DFT results

Formula  System  Theory  Remark  Result
reaction Sc(Me-amd)Cp2* → Sc(Me-amd)(Cp)* + (Cp)* on Al/Sc-terminated Al3Sc(111) precovered with 2.5 CH3CH(CH2)CH3 per nm²  2.03 nm² cell, Me-amd: N,N'-dimethylacetamidinate  RPBE//rev-vdW-DF2  the barrier may be far too high, as the path may not begin at the reactant's lowest pose; the barrier may be far too high, as the top wasn't joined to the reactant; any barrier to entering the layer is left out; no saddle, as the path falls straight to the products  energy of the proposed path's top relative to the gas-phase reactant 2.60 eV
bond cleavage in WO<sub>2</sub>* forming WO* + O* on Si-terminated tetragonal WSi<sub>2</sub>(112) after preadsorption of 12.1 O atoms nm⁻²  surface cell area 1.24 nm²  RPBE//rev-vdW-DF2  the surface itself rearranges; the layer rearranges into a higher form than its reference, and a lower one may exist; may include a further rebuilding of the surface; any barrier to entering the layer is left out; no saddle, and the path may rise further  energy of the proposed path's top relative to the gas-phase reactant -1.58 eV
dissociation of adsorbed Co(CH<sub>2</sub>CHCH<sub>2</sub>)(CO)<sub>3</sub> into adsorbed Co(CH<sub>2</sub>CHCH<sub>2</sub>)(CO)<sub>2</sub> and CO on Si-terminated CoSi<sub>2</sub>(111) with 8.1 preadsorbed Cl atoms per nm²  surface cell area 1.49 nm²  optB88-vdW//rev-vdW-DF2  the same calculation in rev-vdW-DF2 missed its lab check on clean surfaces' barriers; the layer rearranges into a higher form than its reference, and a lower one may exist; the barrier may be far too high, as the top wasn't joined to the reactant; any barrier to entering the layer is left out; no saddle, as the path falls straight to the products  energy of the proposed path's top relative to the gas-phase reactant -0.20 eV
reaction Ti(N(CH3)2)2Cl2* → Ti(N(CH3)2)Cl2* + N(CH3)2* on Al-terminated Al3Ti(110) precovered with 17.1 Al per nm²  surface cell area 1.4 nm²  optB88-vdW//rev-vdW-DF2  the same calculation in rev-vdW-DF2 missed its lab check on clean surfaces' barriers; no saddle was found on the path  energy of the proposed path's top relative to the gas-phase reactant -0.71 eV; energy of the proposed path's top less that on the clean surface, both relative to the gas 0.87 eV